Calculated properties

* Cs₄NpS₄ (I4̄2m): r²SCAN+rVV10 sizes of spin moments (with spin-orbit coupling, Np) 2.64 μB
* Ni₇RhPt₂ (P1̄): r²SCAN sizes of spin moments (with spin-orbit coupling, Rh) 0.56 μB, sizes of spin moments (with spin-orbit coupling, Pt) 0.27 μB, net spin moment (with spin-orbit coupling) 6.64 μB per formula unit
* Np(HPO₃)₂ (C2/m): r²SCAN+rVV10 sizes of spin moments (with spin-orbit coupling, Np) 2.46 μB
* Rb₃Pa₂O₅F₂ (I4/mmm): r²SCAN sizes of spin moments (with spin-orbit coupling, Pa) 0.34 μB, net spin moment (with spin-orbit coupling) 0.87 μB per formula unit
* KGeWO5 (C2/c): r²SCAN+U sizes of spin moments (with spin-orbit coupling, W) 0.42 μB
* NpBr₃ (P6₃/m): r²SCAN+rVV10 sizes of spin moments (with spin-orbit coupling, Np) 3.69 μB
* KYb(NH₂)₄ (C2/c): r²SCAN sizes of spin moments (with spin-orbit coupling, Yb) 0.82 μB, net spin moment (with spin-orbit coupling) 0.92 μB per formula unit
* KAg2IBr8 (P-1): r²SCAN+rVV10 sizes of spin moments (with spin-orbit coupling, Ag) 0.25 μB
* Li₃Mg₂NpS₆ (C2/m): r²SCAN sizes of spin moments (with spin-orbit coupling, Np) 2.15 μB
* Eu₂HI₂F (P4̄m2): r²SCAN+rVV10 sizes of spin moments (with spin-orbit coupling, Eu) 6.71 μB, net spin moment (with spin-orbit coupling) 13.96 μB per formula unit
* HfTiMnRu (F4̄3m): r²SCAN sizes of spin moments (with spin-orbit coupling, Hf) 0.18 μB, sizes of spin moments (with spin-orbit coupling, Ti) 0.61 μB, sizes of spin moments (with spin-orbit coupling, Mn) 1.65 μB, sizes of spin moments (with spin-orbit coupling, Ru) 0.18 μB, net spin moment (with spin-orbit coupling) 0.69 μB per formula unit
* Fr₃Os₂O₈ (R3̄m): r²SCAN sizes of spin moments (with spin-orbit coupling, Os) 0.48 μB, net spin moment (with spin-orbit coupling) 2.93 μB per formula unit